DFT results

[LAK on r2SCAN geometries] amorphous InGaZnO4 of low density (5.24 g/cm³), Ga atom (bonded to 4 O at 1.81 to 1.90 Å) (the higher in coupling of 2 such), defect-free, quenched sample 4 (remark: such values missed their lab check; a learned potential made the glass; the sign means little, as η is near 1): ⁷¹Ga quadrupole coupling constant (C_Q) = 18.4 MHz
[HSE06 on r2SCAN geometries] amorphous In-Ga-Zn oxide (In:Ga:Zn = 1:4:1), Ga atom (bonded to 6 O at 1.90 to 2.16 Å), defect-free, quenched sample 2 (remark: such values missed their lab check; a learned potential made the glass): ⁷¹Ga quadrupole coupling constant (C_Q) = -22.1 MHz
[LAK on r2SCAN geometries] Ga₂O₃ in the amorphous phase, Ga atom (bonded to 4 O; 3.05 Å from the defect) at an O vacancy (charge +2; the missing O was bonded to 3 Ga; nearest metals Ga at 2.0 Å, Ga at 2.1 Å, Ga at 2.7 Å, Ga at 3.0 Å and Ga at 3.0 Å) (remark: such values missed their lab check; a learned potential made the glass): ⁷¹Ga quadrupole coupling constant (C_Q) = 11.7 MHz
[r2SCAN] amorphous In-Ga-Zn oxide (In:Ga:Zn = 1:3:2), Ga atom (bonded to 4 O; 2.30 Å from the defect) at an O vacancy holding one H (charge -1; as H on metal; the missing O was bonded to 2 Ga and 1 Zn; nearest metals Zn at 1.2 Å, Ga at 1.8 Å, Ga at 2.2 Å, Zn at 3.1 Å and Zn at 3.6 Å) (remark: such values missed their lab check; a learned potential made the glass; metals trap two of the electrons, and in HSE06 such forms are almost never as stable as charge +1; includes a lasting rearrangement of the glass): ⁷¹Ga quadrupole coupling constant (C_Q) = 13.7 MHz, asymmetry parameter η of the electric field gradient tensor = 0.47